Relaxed structures from a DFT study of the reaction O-Ni(acac)* + NH3 → O-Ni(NH2)* + Hacac (co-reactant's ligand exchange; following O-H* + Ni(acac)2 → O-Ni(acac)* + Hacac; the grafted Ni is bonded to one O and one OH of the surface) on α-cristobalite SiO2(101) with 4.9 single silanols per nm²

They can include metastable forms and reference structures, such as a clean host or a free molecule. Learned potentials proposed many of the starting structures, and made any amorphous part.

A slab (H17NNiO64Si32, net moment 2 μB), relaxed in r2SCAN+rVV10 with the first 40 atoms held:
115
Lattice="12.8567 0 0 -2.0524 12.6918 0 0 0 27.5" pbc="T T F"
H 7.08 2.814 6
H 3.353 5.987 6
H -0.375 9.16 6
H 8.755 12.333 6
H 1.73 0.184 6.474
H 10.859 3.357 6.474
H 7.132 6.53 6.474
H 3.405 9.703 6.474
O 5.86 1.102 7.332
O 2.133 4.275 7.332
O 11.262 7.448 7.332
O 7.535 10.621 7.332
Si 6.589 2.542 7.355
Si 2.862 5.715 7.355
Si -0.866 8.888 7.355
Si 8.264 12.061 7.355
Si 2.254 0.294 7.843
O 9.266 0.518 7.774
Si 11.383 3.467 7.843
O 5.539 3.691 7.774
Si 7.656 6.64 7.843
O 1.812 6.864 7.774
Si 3.929 9.813 7.843
O 10.942 10.037 7.774
O 0 2.816 7.898
O 9.129 5.989 7.898
O 5.402 9.162 7.898
O 1.675 12.335 7.898
Si 5.232 0.017 8.345
O 2.383 1.84 8.29
Si 1.505 3.19 8.345
O 11.512 5.013 8.29
Si 10.634 6.363 8.345
O 7.785 8.186 8.29
Si 6.907 9.536 8.345
O 4.058 11.358 8.29
O 7.806 2.577 8.414
O 4.078 5.75 8.414
O 0.351 8.923 8.414
O 9.48 12.096 8.414
Si 9.107 1.721 8.847
O 10.408 2.676 8.864
Si 5.375 4.89 8.853
O 6.678 5.846 8.864
Si 1.649 8.064 8.852
O 2.953 9.018 8.864
Si 10.782 11.239 8.853
O -0.775 12.197 8.862
O 5.275 0.666 9.818
O 1.542 3.843 9.818
O 10.633 7.005 9.827
O 6.899 10.154 9.84
O 8.933 1.139 10.346
O 5.171 4.294 10.34
O 1.443 7.482 10.343
O 10.607 10.674 10.356
Si 4.579 0.406 11.243
O 0.075 2.193 11.219
O 1.768 11.675 11.204
Si 0.87 3.604 11.259
O 9.163 5.396 11.285
Si 9.978 6.796 11.286
O 5.467 8.526 11.344
Si 6.274 9.925 11.308
O 3.559 1.61 11.571
O -0.141 4.813 11.595
O 8.993 8.028 11.635
O 5.262 11.151 11.655
Si 9.437 1.397 11.863
Si 5.659 4.496 11.872
Si 1.933 7.69 11.873
Si -1.746 10.901 11.882
O 10.893 0.767 12.136
O 7.13 3.868 12.088
O 3.395 7.047 12.098
O -0.283 10.277 12.125
O 9.544 2.963 12.21
O 5.782 6.061 12.234
O 2.076 9.254 12.244
O -1.621 12.474 12.235
O 5.745 0.445 12.378
Si 12.443 1.148 12.362
O 2.025 3.597 12.393
Si 8.655 4.307 12.377
O 11.157 6.785 12.392
Si 4.934 7.422 12.417
O 7.449 9.982 12.413
Si 1.268 10.659 12.385
Si 3.34 2.718 12.734
Si 5.05 12.35 12.707
O 8.376 0.629 12.827
O 4.615 3.708 12.83
Si -0.382 5.924 12.752
O 0.883 6.93 12.843
Si 8.795 9.152 12.793
O 10.052 10.162 12.849
O -0.19 1.834 13.825
O 1.61 11.336 13.799
O 8.776 4.906 13.876
O 5.219 7.941 13.918
O 3.005 1.953 14.135
H 3.319 1.043 14.215
H 0.716 1.797 14.162
H 9.656 5.129 14.201
O -0.699 5.19 14.167
O 4.767 11.722 14.228
H -0.424 4.272 14.263
O 8.645 8.504 14.267
H 7.883 7.934 14.41
H 4.586 8.462 14.457
H 5.549 11.43 14.708
Ni 3.024 10.725 14.772
N 3.878 9.567 15.849
H 4.831 9.633 16.185
H 3.382 8.921 16.451

A slab (H17NNiO64Si32), relaxed in r2SCAN+rVV10 with the first 40 atoms held:
115
Lattice="12.8567 0 0 -2.0524 12.6918 0 0 0 27.5" pbc="T T F"
H 7.08 2.814 6
H 3.353 5.987 6
H -0.375 9.16 6
H 8.755 12.333 6
H 1.73 0.184 6.474
H 10.859 3.357 6.474
H 7.132 6.53 6.474
H 3.405 9.703 6.474
O 5.86 1.102 7.332
O 2.133 4.275 7.332
O 11.262 7.448 7.332
O 7.535 10.621 7.332
Si 6.589 2.542 7.355
Si 2.862 5.715 7.355
Si -0.866 8.888 7.355
Si 8.264 12.061 7.355
Si 2.254 0.294 7.843
O 9.266 0.518 7.774
Si 11.383 3.467 7.843
O 5.539 3.691 7.774
Si 7.656 6.64 7.843
O 1.812 6.864 7.774
Si 3.929 9.813 7.843
O 10.942 10.037 7.774
O 0 2.816 7.898
O 9.129 5.989 7.898
O 5.402 9.162 7.898
O 1.675 12.335 7.898
Si 5.232 0.017 8.345
O 2.383 1.84 8.29
Si 1.505 3.19 8.345
O 11.512 5.013 8.29
Si 10.634 6.363 8.345
O 7.785 8.186 8.29
Si 6.907 9.536 8.345
O 4.058 11.358 8.29
O 7.806 2.577 8.414
O 4.078 5.75 8.414
O 0.351 8.923 8.414
O 9.48 12.096 8.414
Si 9.111 1.726 8.837
O 10.409 2.68 8.863
Si 5.375 4.895 8.864
O 6.682 5.843 8.862
Si 1.643 8.062 8.852
O 2.952 9.014 8.865
Si 10.776 11.238 8.85
O -0.774 12.19 8.862
O 1.539 3.831 9.822
O 10.638 7.014 9.821
O 6.967 10.126 9.843
O 5.307 0.587 9.871
O 8.942 1.145 10.331
O 1.383 7.47 10.329
O 10.527 10.685 10.342
O 5.171 4.364 10.379
O 0.064 2.157 11.201
O 9.129 5.408 11.24
O 1.686 11.609 11.161
Si 4.561 0.293 11.271
Si 0.865 3.565 11.257
Si 9.969 6.793 11.27
O 5.458 8.479 11.26
Si 6.294 9.856 11.277
O 3.626 1.551 11.623
O -0.155 4.761 11.606
O 8.988 8.023 11.628
O 5.328 11.139 11.556
Si 9.421 1.437 11.844
Si 5.621 4.556 11.93
Si 1.871 7.664 11.86
Si 11.027 10.889 11.868
O 3.345 7.043 12.019
O -0.391 10.203 12.045
O 7.1 3.942 12.141
O 10.858 0.789 12.16
O 9.517 3 12.191
O -1.662 12.454 12.24
O 1.969 9.223 12.253
Si 12.421 1.139 12.365
O 2.027 3.529 12.38
Si 8.641 4.351 12.371
O 5.7 6.106 12.382
O 11.136 6.747 12.382
Si 4.848 7.489 12.419
Si 1.138 10.613 12.356
O 5.665 0.155 12.524
O 7.389 9.892 12.462
Si 5.136 12.259 12.674
O 8.3 0.703 12.766
Si 3.348 2.677 12.761
Si -0.412 5.877 12.754
O 0.857 6.873 12.844
Si 8.771 9.107 12.817
O 4.596 3.699 12.851
O 9.968 10.185 12.854
O -0.198 1.843 13.816
O 4.973 8.231 13.836
O 1.339 11.362 13.764
O 8.832 4.978 13.853
Ni 3.114 11.329 14.081
H 3.19 0.966 14.2
H 0.702 1.794 14.166
O 3.013 1.917 14.161
O -0.764 5.148 14.164
H 9.736 5.11 14.168
O 5.027 11.556 14.187
H -0.465 4.24 14.283
O 8.7 8.435 14.28
H 4.207 8.749 14.288
H 5.487 10.71 14.312
H 8.111 7.687 14.414
N 3.162 9.773 15.034
H 2.21 9.418 15.096
H 3.423 9.993 15.996

A slab (H17NNiO64Si32, net moment 2 μB), relaxed in r2SCAN+rVV10 with the first 40 atoms held:
115
Lattice="12.8567 0 0 -2.0524 12.6918 0 0 0 27.5" pbc="T T F"
H 7.08 2.814 6
H 3.353 5.987 6
H -0.375 9.16 6
H 8.755 12.333 6
H 1.73 0.184 6.474
H 10.859 3.357 6.474
H 7.132 6.53 6.474
H 3.405 9.703 6.474
O 5.86 1.102 7.332
O 2.133 4.275 7.332
O 11.262 7.448 7.332
O 7.535 10.621 7.332
Si 6.589 2.542 7.355
Si 2.862 5.715 7.355
Si -0.866 8.888 7.355
Si 8.264 12.061 7.355
Si 2.254 0.294 7.843
O 9.266 0.518 7.774
Si 11.383 3.467 7.843
O 5.539 3.691 7.774
Si 7.656 6.64 7.843
O 1.812 6.864 7.774
Si 3.929 9.813 7.843
O 10.942 10.037 7.774
O 0 2.816 7.898
O 9.129 5.989 7.898
O 5.402 9.162 7.898
O 1.675 12.335 7.898
Si 5.232 0.017 8.345
O 2.383 1.84 8.29
Si 1.505 3.19 8.345
O 11.512 5.013 8.29
Si 10.634 6.363 8.345
O 7.785 8.186 8.29
Si 6.907 9.536 8.345
O 4.058 11.358 8.29
O 7.806 2.577 8.414
O 4.078 5.75 8.414
O 0.351 8.923 8.414
O 9.48 12.096 8.414
Si 9.107 1.722 8.847
O 10.408 2.676 8.864
Si 5.375 4.89 8.853
O 6.678 5.846 8.864
Si 1.649 8.064 8.852
O 2.953 9.019 8.864
Si 10.782 11.239 8.853
O -0.775 12.197 8.862
O 5.275 0.666 9.818
O 1.542 3.842 9.819
O 10.633 7.004 9.827
O 6.9 10.154 9.84
O 8.932 1.14 10.346
O 5.171 4.295 10.34
O 1.444 7.482 10.344
O 10.607 10.674 10.356
Si 4.578 0.406 11.243
O 0.075 2.193 11.221
O 1.766 11.676 11.203
Si 0.871 3.604 11.26
O 9.164 5.395 11.284
Si 9.978 6.796 11.286
O 5.466 8.526 11.343
Si 6.274 9.924 11.307
O 3.559 1.611 11.571
O -0.14 4.813 11.596
O 8.992 8.027 11.634
O 5.262 11.151 11.653
Si 9.436 1.397 11.863
Si 5.66 4.496 11.872
Si 1.933 7.69 11.873
Si -1.747 10.9 11.882
O 10.892 0.766 12.134
O 7.13 3.868 12.087
O 3.394 7.048 12.1
O -0.284 10.277 12.126
O 9.544 2.963 12.211
O 5.782 6.061 12.234
O 2.076 9.255 12.244
O -1.622 12.474 12.236
O 5.744 0.443 12.378
Si 12.442 1.147 12.362
O 2.025 3.597 12.395
Si 8.655 4.307 12.376
O 11.156 6.784 12.393
Si 4.934 7.422 12.417
O 7.448 9.981 12.414
Si 1.267 10.659 12.384
Si 3.341 2.718 12.735
Si 5.049 12.349 12.706
O 8.375 0.628 12.827
O 4.615 3.708 12.83
Si -0.382 5.925 12.753
O 0.882 6.932 12.843
Si 8.794 9.151 12.793
O 10.051 10.161 12.849
O -0.194 1.832 13.827
O 1.608 11.335 13.8
O 8.775 4.907 13.876
O 5.221 7.942 13.918
O 3.009 1.952 14.135
H 3.32 1.041 14.213
H 0.711 1.795 14.166
H 9.654 5.131 14.201
O -0.697 5.192 14.17
O 4.767 11.718 14.225
H -0.422 4.274 14.265
O 8.644 8.503 14.266
H 7.881 7.933 14.409
H 4.588 8.465 14.455
H 5.549 11.423 14.703
Ni 3.021 10.721 14.769
N 3.873 9.564 15.85
H 4.825 9.632 16.19
H 3.379 8.904 16.437

A slab (H17NNiO64Si32), relaxed in r2SCAN+rVV10 with the first 40 atoms held:
115
Lattice="12.8567 0 0 -2.0524 12.6918 0 0 0 27.5" pbc="T T F"
H 7.08 2.814 6
H 3.353 5.987 6
H -0.375 9.16 6
H 8.755 12.333 6
H 1.73 0.184 6.474
H 10.859 3.357 6.474
H 7.132 6.53 6.474
H 3.405 9.703 6.474
O 5.86 1.102 7.332
O 2.133 4.275 7.332
O 11.262 7.448 7.332
O 7.535 10.621 7.332
Si 6.589 2.542 7.355
Si 2.862 5.715 7.355
Si -0.866 8.888 7.355
Si 8.264 12.061 7.355
Si 2.254 0.294 7.843
O 9.266 0.518 7.774
Si 11.383 3.467 7.843
O 5.539 3.691 7.774
Si 7.656 6.64 7.843
O 1.812 6.864 7.774
Si 3.929 9.813 7.843
O 10.942 10.037 7.774
O 0 2.816 7.898
O 9.129 5.989 7.898
O 5.402 9.162 7.898
O 1.675 12.335 7.898
Si 5.232 0.017 8.345
O 2.383 1.84 8.29
Si 1.505 3.19 8.345
O 11.512 5.013 8.29
Si 10.634 6.363 8.345
O 7.785 8.186 8.29
Si 6.907 9.536 8.345
O 4.058 11.358 8.29
O 7.806 2.577 8.414
O 4.078 5.75 8.414
O 0.351 8.923 8.414
O 9.48 12.096 8.414
Si 9.111 1.725 8.839
O 10.408 2.681 8.864
Si 5.375 4.89 8.857
O 6.679 5.845 8.864
Si 1.649 8.066 8.864
O 2.956 9.017 8.861
Si 10.773 11.236 8.852
O -0.776 12.187 8.865
O 1.523 3.823 9.826
O 10.662 7.008 9.82
O 6.918 10.157 9.837
O 5.309 0.613 9.852
O 8.937 1.15 10.335
O 10.498 10.674 10.339
O 5.176 4.302 10.351
O 1.454 7.533 10.377
O 1.707 11.599 11.115
Si 4.537 0.311 11.233
O 0.054 2.151 11.23
O 9.138 5.374 11.199
Si 9.969 6.764 11.249
Si 0.854 3.562 11.266
O 5.472 8.481 11.263
Si 6.271 9.885 11.284
O 3.561 1.548 11.557
O -0.157 4.771 11.61
O 8.969 7.984 11.581
O 5.274 11.114 11.649
Si 9.403 1.419 11.857
Si 5.621 4.487 11.9
Si 1.884 7.742 11.932
Si 11.007 10.859 11.865
O -0.392 10.209 12.003
O 7.113 3.915 12.14
O 10.84 0.774 12.174
O 9.523 2.982 12.217
O 3.363 7.148 12.178
O 5.694 6.048 12.296
O -1.709 12.42 12.256
Si 12.403 1.121 12.384
O 2.023 3.543 12.383
Si 8.652 4.336 12.351
O 11.113 6.74 12.389
Si 4.92 7.461 12.415
O 1.945 9.29 12.374
O 7.413 9.926 12.422
Si 1.111 10.687 12.358
O 5.634 0.23 12.482
Si 3.323 2.642 12.736
Si 5.076 12.278 12.729
O 8.276 0.693 12.768
O 4.6 3.637 12.828
Si -0.413 5.892 12.752
O 0.842 6.901 12.847
Si 8.739 9.065 12.766
O 9.985 10.087 12.854
O 1.192 11.583 13.69
O -0.206 1.81 13.839
O 8.891 5.026 13.809
O 5.183 8.137 13.865
H 3.088 0.874 14.083
O 2.989 1.845 14.11
Ni 2.944 11.665 14.13
H 0.697 1.75 14.182
H 9.794 4.968 14.152
O -0.776 5.166 14.164
H 6.081 8.082 14.216
O 8.412 8.306 14.165
H -0.397 4.296 14.331
H 8.745 7.409 14.28
O 4.883 11.741 14.284
H 5.034 10.826 14.574
H 2.13 9.808 15.282
N 2.916 10.437 15.448
H 2.635 10.949 16.29

A slab (H17NNiO64Si32, net moment 2 μB), relaxed in r2SCAN+rVV10 with the first 40 atoms held:
115
Lattice="12.8567 0 0 -2.0524 12.6918 0 0 0 27.5" pbc="T T F"
H 7.08 2.814 6
H 3.353 5.987 6
H -0.375 9.16 6
H 8.755 12.333 6
H 1.73 0.184 6.474
H 10.859 3.357 6.474
H 7.132 6.53 6.474
H 3.405 9.703 6.474
O 5.86 1.102 7.332
O 2.133 4.275 7.332
O 11.262 7.448 7.332
O 7.535 10.621 7.332
Si 6.589 2.542 7.355
Si 2.862 5.715 7.355
Si -0.866 8.888 7.355
Si 8.264 12.061 7.355
Si 2.254 0.294 7.843
O 9.266 0.518 7.774
Si 11.383 3.467 7.843
O 5.539 3.691 7.774
Si 7.656 6.64 7.843
O 1.812 6.864 7.774
Si 3.929 9.813 7.843
O 10.942 10.037 7.774
O 0 2.816 7.898
O 9.129 5.989 7.898
O 5.402 9.162 7.898
O 1.675 12.335 7.898
Si 5.232 0.017 8.345
O 2.383 1.84 8.29
Si 1.505 3.19 8.345
O 11.512 5.013 8.29
Si 10.634 6.363 8.345
O 7.785 8.186 8.29
Si 6.907 9.536 8.345
O 4.058 11.358 8.29
O 7.806 2.577 8.414
O 4.078 5.75 8.414
O 0.351 8.923 8.414
O 9.48 12.096 8.414
Si 9.105 1.719 8.853
O 10.407 2.674 8.865
Si 5.377 4.893 8.857
O 6.681 5.847 8.864
Si 1.65 8.067 8.858
O 2.956 9.018 8.862
Si 10.779 11.238 8.854
O -0.776 12.195 8.863
O 5.263 0.657 9.821
O 1.52 3.826 9.827
O 10.645 6.999 9.827
O 6.939 10.177 9.822
O 8.91 1.147 10.355
O 5.183 4.341 10.366
O 1.454 7.523 10.367
O 10.576 10.666 10.351
Si 4.554 0.406 11.244
O 0.03 2.187 11.244
O 9.172 5.347 11.248
O 5.466 8.504 11.218
Si 6.25 9.921 11.248
O 1.715 11.689 11.208
Si 0.838 3.592 11.266
Si 9.963 6.763 11.264
O 3.553 1.634 11.551
O -0.162 4.817 11.593
O 8.949 7.977 11.592
O 5.22 11.129 11.558
Si 9.366 1.358 11.895
Si 5.624 4.541 11.914
Si 1.901 7.754 11.91
Si 11.052 10.879 11.887
O -0.339 10.273 12.132
O 10.836 0.76 12.164
O 7.101 3.949 12.175
O 3.374 7.142 12.163
O 9.459 2.922 12.279
O 5.724 6.104 12.316
O 2.018 9.308 12.312
O -1.7 12.45 12.255
O 5.718 0.428 12.38
Si 12.386 1.138 12.383
O 1.991 3.59 12.401
Si 8.652 4.315 12.394
O 11.118 6.783 12.396
Si 4.923 7.502 12.383
O 7.392 9.957 12.393
Si 1.199 10.71 12.419
Si 3.315 2.717 12.734
Si -0.406 5.933 12.745
Si 8.722 9.099 12.742
Si 4.987 12.256 12.689
O 8.309 0.548 12.827
O 4.572 3.731 12.841
O 0.85 6.945 12.842
O 9.986 10.1 12.83
O -0.233 1.817 13.846
O 5.171 8.253 13.817
O 1.446 11.464 13.803
O 8.901 5.002 13.851
H 3.217 0.978 14.131
O 2.994 1.921 14.119
O 4.658 11.459 14.105
H 0.674 1.771 14.18
H 9.812 4.965 14.176
O -0.756 5.199 14.158
H 6.068 8.169 14.172
O 8.368 8.374 14.158
H 4.981 10.545 14.161
H -0.366 4.334 14.32
H 8.749 7.504 14.321
Ni 2.753 11.424 15.073
N 3.527 11.371 16.664
H 4.526 11.428 16.804
H 3.063 11.284 17.557

A slab (H17NNiO64Si32, net moment 2 μB), relaxed in r2SCAN+rVV10 with the first 40 atoms held:
115
Lattice="12.8567 0 0 -2.0524 12.6918 0 0 0 27.5" pbc="T T F"
H 7.08 2.814 6
H 3.353 5.987 6
H -0.375 9.16 6
H 8.755 12.333 6
H 1.73 0.184 6.474
H 10.859 3.357 6.474
H 7.132 6.53 6.474
H 3.405 9.703 6.474
O 5.86 1.102 7.332
O 2.133 4.275 7.332
O 11.262 7.448 7.332
O 7.535 10.621 7.332
Si 6.589 2.542 7.355
Si 2.862 5.715 7.355
Si -0.866 8.888 7.355
Si 8.264 12.061 7.355
Si 2.254 0.294 7.843
O 9.266 0.518 7.774
Si 11.383 3.467 7.843
O 5.539 3.691 7.774
Si 7.656 6.64 7.843
O 1.812 6.864 7.774
Si 3.929 9.813 7.843
O 10.942 10.037 7.774
O 0 2.816 7.898
O 9.129 5.989 7.898
O 5.402 9.162 7.898
O 1.675 12.335 7.898
Si 5.232 0.017 8.345
O 2.383 1.84 8.29
Si 1.505 3.19 8.345
O 11.512 5.013 8.29
Si 10.634 6.363 8.345
O 7.785 8.186 8.29
Si 6.907 9.536 8.345
O 4.058 11.358 8.29
O 7.806 2.577 8.414
O 4.078 5.75 8.414
O 0.351 8.923 8.414
O 9.48 12.096 8.414
Si 9.105 1.719 8.854
O 10.407 2.674 8.865
Si 5.377 4.893 8.858
O 6.681 5.846 8.864
Si 1.65 8.067 8.858
O 2.956 9.018 8.862
Si 10.779 11.237 8.854
O -0.776 12.194 8.863
O 5.264 0.657 9.822
O 1.52 3.825 9.827
O 10.645 6.998 9.827
O 6.939 10.177 9.822
O 10.573 10.666 10.35
O 8.911 1.147 10.355
O 5.182 4.34 10.366
O 1.454 7.522 10.366
Si 4.555 0.404 11.244
O 0.033 2.184 11.244
O 9.174 5.344 11.248
O 5.468 8.501 11.218
Si 6.251 9.919 11.248
O 1.717 11.687 11.206
Si 0.839 3.59 11.266
Si 9.964 6.76 11.265
O 3.554 1.631 11.554
O -0.162 4.814 11.594
O 8.949 7.973 11.593
O 5.22 11.126 11.559
Si 9.367 1.356 11.896
Si 5.624 4.539 11.914
Si 1.902 7.752 11.91
Si 11.052 10.876 11.885
O -0.338 10.269 12.125
O 10.837 0.759 12.164
O 7.101 3.946 12.172
O 3.376 7.14 12.16
O 9.46 2.92 12.281
O 5.724 6.102 12.317
O 2.018 9.306 12.312
O -1.699 12.447 12.254
O 5.72 0.426 12.38
Si 12.389 1.135 12.383
O 1.992 3.589 12.402
Si 8.652 4.313 12.393
O 11.119 6.78 12.397
Si 4.924 7.5 12.382
O 7.393 9.955 12.393
Si 1.198 10.707 12.416
Si 3.315 2.714 12.736
Si -0.405 5.93 12.746
Si 8.723 9.096 12.742
Si 4.988 12.253 12.691
O 8.311 0.545 12.827
O 4.573 3.729 12.841
O 0.851 6.941 12.841
O 9.987 10.097 12.829
O -0.229 1.815 13.846
O 5.171 8.251 13.816
O 1.439 11.462 13.802
O 8.899 5 13.851
H 3.221 0.978 14.137
O 2.992 1.921 14.12
O 4.659 11.457 14.107
H 0.679 1.769 14.178
H 9.808 4.962 14.178
O -0.753 5.197 14.159
H 6.068 8.17 14.172
O 8.369 8.372 14.158
H 4.975 10.541 14.159
H -0.364 4.331 14.32
H 8.748 7.502 14.322
Ni 2.747 11.444 15.068
N 3.512 11.447 16.663
H 4.51 11.52 16.807
H 3.041 11.404 17.556

A slab (H17NNiO64Si32, net moment 2 μB), relaxed in r2SCAN+rVV10 with the first 40 atoms held:
115
Lattice="12.8567 0 0 -2.0524 12.6918 0 0 0 27.5" pbc="T T F"
H 7.08 2.814 6
H 3.353 5.987 6
H -0.375 9.16 6
H 8.755 12.333 6
H 1.73 0.184 6.474
H 10.859 3.357 6.474
H 7.132 6.53 6.474
H 3.405 9.703 6.474
O 5.86 1.102 7.332
O 2.133 4.275 7.332
O 11.262 7.448 7.332
O 7.535 10.621 7.332
Si 6.589 2.542 7.355
Si 2.862 5.715 7.355
Si -0.866 8.888 7.355
Si 8.264 12.061 7.355
Si 2.254 0.294 7.843
O 9.266 0.518 7.774
Si 11.383 3.467 7.843
O 5.539 3.691 7.774
Si 7.656 6.64 7.843
O 1.812 6.864 7.774
Si 3.929 9.813 7.843
O 10.942 10.037 7.774
O 0 2.816 7.898
O 9.129 5.989 7.898
O 5.402 9.162 7.898
O 1.675 12.335 7.898
Si 5.232 0.017 8.345
O 2.383 1.84 8.29
Si 1.505 3.19 8.345
O 11.512 5.013 8.29
Si 10.634 6.363 8.345
O 7.785 8.186 8.29
Si 6.907 9.536 8.345
O 4.058 11.358 8.29
O 7.806 2.577 8.414
O 4.078 5.75 8.414
O 0.351 8.923 8.414
O 9.48 12.096 8.414
Si 9.106 1.719 8.854
O 10.407 2.674 8.865
Si 5.38 4.895 8.851
O 6.68 5.852 8.862
Si 1.649 8.062 8.852
O 2.951 9.02 8.863
Si 10.779 11.237 8.854
O -0.776 12.194 8.864
O 5.211 0.659 9.825
O 1.532 3.822 9.83
O 10.661 7.012 9.819
O 6.922 10.196 9.819
O 1.463 7.45 10.333
O 10.577 10.658 10.348
O 8.921 1.147 10.359
O 5.215 4.333 10.356
O 9.217 5.344 11.234
O 5.454 8.544 11.219
Si 4.556 0.458 11.284
O 0.086 2.162 11.256
Si 0.863 3.583 11.274
Si 9.994 6.767 11.26
Si 6.261 9.945 11.261
O 1.735 11.735 11.34
O 3.578 1.688 11.644
O -0.164 4.791 11.594
O 8.967 7.967 11.592
O 5.244 11.151 11.628
Si 9.417 1.363 11.888
Si 5.691 4.574 11.886
Si 1.942 7.69 11.863
Si 11.084 10.847 11.878
O 10.88 0.745 12.137
O 3.416 7.076 12.118
O -0.311 10.217 12.085
O 7.153 3.95 12.16
O 5.822 6.144 12.244
O 2.071 9.258 12.182
O 9.522 2.926 12.264
O -1.657 12.415 12.255
O 5.782 0.523 12.353
Si 12.434 1.104 12.382
O 2.004 3.618 12.42
Si 8.705 4.314 12.381
O 11.153 6.789 12.387
Si 4.949 7.497 12.358
O 7.423 9.956 12.385
Si 1.225 10.621 12.43
Si -0.382 5.922 12.736
Si 8.744 9.09 12.741
Si 5.018 12.323 12.709
O 8.365 0.578 12.85
Si 3.362 2.818 12.796
O 4.624 3.829 12.838
O 0.894 6.909 12.823
O 10.019 10.077 12.831
O 8.956 4.996 13.841
O 5.159 8.206 13.815
O -0.203 1.769 13.854
O 1.451 11.137 13.915
H 0.686 1.689 14.224
H 9.873 4.976 14.152
O -0.746 5.208 14.157
H 6.062 8.168 14.161
O 8.383 8.367 14.155
O 4.595 11.64 14.163
O 3.095 2.172 14.252
H 8.756 7.493 14.316
H 4.825 10.708 14.284
H -0.318 4.368 14.354
H 3.86 1.799 14.747
Ni 2.61 12.106 14.872
N 5.139 0.824 15.872
H 6.071 1.218 15.873
H 4.631 1.18 16.671

A slab (H17NNiO64Si32, net moment 2 μB), relaxed in r2SCAN+rVV10 with the first 40 atoms held:
115
Lattice="12.8567 0 0 -2.0524 12.6918 0 0 0 27.5" pbc="T T F"
H 7.08 2.814 6
H 3.353 5.987 6
H -0.375 9.16 6
H 8.755 12.333 6
H 1.73 0.184 6.474
H 10.859 3.357 6.474
H 7.132 6.53 6.474
H 3.405 9.703 6.474
O 5.86 1.102 7.332
O 2.133 4.275 7.332
O 11.262 7.448 7.332
O 7.535 10.621 7.332
Si 6.589 2.542 7.355
Si 2.862 5.715 7.355
Si -0.866 8.888 7.355
Si 8.264 12.061 7.355
Si 2.254 0.294 7.843
O 9.266 0.518 7.774
Si 11.383 3.467 7.843
O 5.539 3.691 7.774
Si 7.656 6.64 7.843
O 1.812 6.864 7.774
Si 3.929 9.813 7.843
O 10.942 10.037 7.774
O 0 2.816 7.898
O 9.129 5.989 7.898
O 5.402 9.162 7.898
O 1.675 12.335 7.898
Si 5.232 0.017 8.345
O 2.383 1.84 8.29
Si 1.505 3.19 8.345
O 11.512 5.013 8.29
Si 10.634 6.363 8.345
O 7.785 8.186 8.29
Si 6.907 9.536 8.345
O 4.058 11.358 8.29
O 7.806 2.577 8.414
O 4.078 5.75 8.414
O 0.351 8.923 8.414
O 9.48 12.096 8.414
Si 9.109 1.721 8.848
O 10.405 2.68 8.863
Si 5.378 4.894 8.855
O 6.679 5.85 8.862
Si 1.649 8.067 8.857
O 2.955 9.019 8.862
Si 10.778 11.235 8.853
O -0.777 12.192 8.862
O 5.298 0.623 9.843
O 1.507 3.816 9.831
O 10.64 7.009 9.822
O 6.901 10.19 9.82
O 8.939 1.142 10.348
O 10.558 10.647 10.339
O 5.2 4.331 10.358
O 1.45 7.511 10.36
Si 4.488 0.434 11.218
O 9.096 5.421 11.24
O 5.4 8.566 11.243
O 1.617 11.741 11.203
O -0.037 2.227 11.266
Si 0.818 3.607 11.273
Si 9.934 6.809 11.252
Si 6.207 9.968 11.252
O 3.579 1.733 11.469
O -0.162 4.859 11.577
O 8.94 8.042 11.563
O 5.194 11.199 11.57
Si 9.352 1.422 11.887
Si 5.606 4.571 11.908
Si 1.876 7.778 11.903
Si 11.021 10.888 11.876
O -0.382 10.263 12.136
O 9.463 2.996 12.207
O 7.078 3.977 12.232
O 3.34 7.156 12.188
O -1.739 12.467 12.19
O 10.792 0.806 12.258
O 5.709 6.144 12.262
O 1.994 9.342 12.255
Si 12.367 1.154 12.404
O 1.96 3.589 12.415
Si 8.633 4.367 12.385
O 11.077 6.794 12.396
Si 4.888 7.528 12.391
O 7.355 9.996 12.388
Si 1.151 10.725 12.42
O 5.587 0.374 12.473
Si -0.429 5.964 12.731
Si 8.688 9.141 12.729
Si 4.979 12.296 12.729
O 8.196 0.718 12.791
Si 3.299 2.724 12.754
O 4.556 3.777 12.841
O 0.808 6.994 12.839
O 9.944 10.146 12.836
O 5.134 8.227 13.845
O 1.411 11.428 13.819
O -0.162 1.777 13.873
O 8.92 5.015 13.855
H 0.768 1.708 14.141
O 3.127 1.86 14.071
H 9.848 5.011 14.132
O -0.779 5.218 14.14
H 6.053 8.251 14.146
O 8.327 8.391 14.131
Ni 4.295 0.327 14.237
H 4.688 10.672 14.247
O 4.86 11.621 14.203
H -0.337 4.382 14.323
H 8.728 7.531 14.296
H 5.898 2.218 14.622
N 5.613 1.468 15.249
H 6.448 0.984 15.564
H 5.175 1.918 16.046
